DFT results

Mg₃WO₆ (space group P2₁/c), CB electrons by r²SCAN+SOC => thermopower S with 1e+18 carriers/cm³ at room temperature -634 μV/K, thermopower S with 1e+19 carriers/cm³ at room temperature -436 μV/K, thermopower S with 1e+20 carriers/cm³ at room temperature -248 μV/K, thermopower S with 1e+21 carriers/cm³ at room temperature -102 μV/K
Ge₃As₂P (space group C2/m), CB electrons by HSE06+SOC => thermopower S with 1e+18 carriers/cm³ at room temperature -484 μV/K, thermopower S with 1e+19 carriers/cm³ at room temperature -293 μV/K, thermopower S with 1e+20 carriers/cm³ at room temperature -146 μV/K, thermopower S with 1e+21 carriers/cm³ at room temperature -51 μV/K